Computed values

With LAK, we obtain for WNiCuAl in P4mm (remark: doubtful: it includes the strain energy of another functional's geometry) an energy of formation of -0.05 eV per atom.